Simulation summary

Calculations on double perovskite Ba₂ScNbO₆ in Fm3̄m, no. 225 (+0.8% biaxial strain parallel to (001)) with DFT-PBEsol yield a lowest optical phonon at the zone centre (negative if imaginary) of 81.03 cm⁻¹, a mean electronic relative permittivity of 5.249, a long-wavelength refractive index (mean over directions) of 2.291 and a birefringence (extraordinary less ordinary index) of 0.007.
With Tersoff (force field), we obtain for monoclinic GeSi₁₁ in C2, no. 5 a lowest optical phonon at the zone centre (negative if imaginary) of 167.2 cm⁻¹.